DFT results

Within DFT (r2SCAN), the (110) face of CoNi3 [No. 123] (6.9 Å thin film) is found to have a near-Fermi-level density of states (DOS, window half-width ≈ 0.2 eV) of 1.166 states/eV per atom, a near-EF spin polarization of -76.08 % and a maximum atom-resolved spin moment of 2.083 μ_B.

Within hybrid DFT (HSE06), Ag4CuZn5 [No. 123] is found to have a near-Fermi-level density of states (DOS, window half-width ≈ 0.2 eV) of 0.220 states/eV per atom.

Within optB88-vdW, the (100) face of Ti3Ru [No. 71] (9.2 Å thin film) is found to have a near-Fermi-level density of states (DOS, window half-width ≈ 0.2 eV) of 1.358 states/eV per atom.

Within DFT (LDA), the (001) surface of Zr2Sn [Pnma] (9.1 Å film) is found to have a near-Fermi-level density of states (DOS, window half-width ≈ 0.2 eV) of 1.153 states/eV per atom.

L12 Fe3Ga [Pm-3m] was studied in hybrid DFT (HSE06), where its near-Fermi-level density of states (DOS, window half-width ≈ 0.2 eV) equals 0.444 states/eV per atom, its near-EF spin polarization equals -46.21 % and its maximum atom-resolved spin moment equals 2.916 μ_B. As measured, Fe3Ga (Fm-3m) has an ordered moment of 2.18 μB (for Fe, 298 K, site D).

The (010) face of Ta4Pd [No. 69] (9.0 Å thin film) was studied in r²SCAN+rVV10, where its near-Fermi-level density of states (DOS, window half-width ≈ 0.2 eV) equals 0.955 states/eV per atom.

Within BLYP, the (110) face of CrRh4 [No. 87] (8.4 Å thin film) is found to have a near-Fermi-level density of states (DOS, window half-width ≈ 0.2 eV) of 1.506 states/eV per atom, a near-EF spin polarization of 21.09 % and a maximum atom-resolved spin moment of 1.936 μ_B.

Within hybrid DFT (HSE06), Sc2SnN [No. 194] is found to have a near-Fermi-level density of states (DOS, window half-width ≈ 0.2 eV) of 0.262 states/eV per atom.

A sheet of Hf2TiTe6 [C2/m] (2 layers) was studied in optPBE-vdW, where its near-Fermi-level density of states (DOS, window half-width ≈ 0.2 eV) equals 0.329 states/eV per atom.

The (100) face of BaPdSi3 [No. 107] (8.7 Å thin film) was studied in HISS (remark: doubtful), where its near-Fermi-level density of states (DOS, window half-width ≈ 0.2 eV) equals 0.296 states/eV per atom.

A film, in (11-20) orientation, of PtB (about 9 Å thick, with palladium in place of the outermost platinum) was studied in DFT-PBEsol (remark: doubtful), where its near-Fermi-level density of states (DOS, window half-width ≈ 0.2 eV) equals 0.274 states/eV per atom.

The (110) face of La5AgIn4 [No. 123] (10.4 Å thin film) was studied in hybrid DFT (HSE06), where its near-Fermi-level density of states (DOS, window half-width ≈ 0.2 eV) equals 0.654 states/eV per atom.

TiF [R-3m] was studied in r²SCAN+D3(BJ), where its near-Fermi-level density of states (DOS, window half-width ≈ 0.2 eV) equals 0.327 states/eV per atom and its Fermi velocity averaged over the Fermi surface equals 1.577 10⁵ m/s.

Within hybrid DFT (HSE06), a film, in (101) orientation, of Hf3Ru2Pd (t_film ≈ 12 Å, surface ∥ parent {310}_cubic, outermost Ru → Os) is found to have a near-Fermi-level density of states (DOS, window half-width ≈ 0.2 eV) of 0.468 states/eV per atom.

The (10-10) surface of Sr2Au3Ga6 [P-62m] (6.8 Å film) was studied in AM05, where its near-Fermi-level density of states (DOS, window half-width ≈ 0.2 eV) equals 0.404 states/eV per atom.

The (10-10) face of MgSc3In2 [No. 164] (12.9 Å thin film) was studied in hybrid DFT (HSE06), where its near-Fermi-level density of states (DOS, window half-width ≈ 0.2 eV) equals 0.653 states/eV per atom.

Within optPBE-vdW, Cs2AgF4 [I4/mmm] is found to have a near-Fermi-level density of states (DOS, window half-width ≈ 0.2 eV) of 0.453 states/eV per atom.

Within hybrid DFT (HSE06), the (010) face of Ti5Nb [No. 38] (6.5 Å thin film) is found to have a near-Fermi-level density of states (DOS, window half-width ≈ 0.2 eV) of 0.888 states/eV per atom.

The (100) face of InAlAsSb [No. 59] (7.5 Å thin film) was studied in HISS (remark: doubtful), where its near-Fermi-level density of states (DOS, window half-width ≈ 0.2 eV) equals 0.342 states/eV per atom.

Within DFT (r2SCAN), the (101) face of Sc5Si3 [No. 140] (4.8 Å thin film) is found to have a near-Fermi-level density of states (DOS, window half-width ≈ 0.2 eV) of 1.132 states/eV per atom.

Within DFT-PBEsol, the (100) face of ordered In0.5Al0.5Se [No. 140] (12.2 Å thin film) (remark: doubtful) is found to have a near-Fermi-level density of states (DOS, window half-width ≈ 0.2 eV) of 0.140 states/eV per atom.

Within r²SCAN+SOC, BaMg2AuAg [No. 107] is found to have a near-Fermi-level density of states (DOS, window half-width ≈ 0.2 eV) of 0.479 states/eV per atom.

Within HSE12, a film, in (110) orientation, of V4WRu (about 8 Å thick, with osmium in place of the outermost ruthenium) is found to have a near-Fermi-level density of states (DOS, window half-width ≈ 0.2 eV) of 0.517 states/eV per atom.

The (100) face of MgPtGa3 [No. 107] (7.6 Å thin film) was studied in MS-B86bl (remark: doubtful), where its near-Fermi-level density of states (DOS, window half-width ≈ 0.2 eV) equals 0.362 states/eV per atom.